Computed values

| Formula | Space group | Theory | Rigidity modulus [GPa] | E [GPa] | Poisson's ratio | ρ [g/cm^3] | B [GPa] | Universal anisotropy index (5G_V/G_R + K_V/K_R − 6) |
|---|---|---|---|---|---|---|---|---|
| LaY2RhPd2Sn3 | #38 | DFT (r2SCAN) | 41.4 | 109 | 0.32 | 8.20 | 101 | 0.54 |